DFT results

compound, system, theory, remark, mean electrostatic potential at the upper layer's atoms minus the lower's [mV]
untwisted (0°) InSe bilayer with AbbA BccB interlayer registry, "under a vertical pressure of 0.5 GPa, sites lettered from the bottom, anions in capitals", HSE06 on r2SCAN+rVV10 geometries, not checked against measurements, -0.7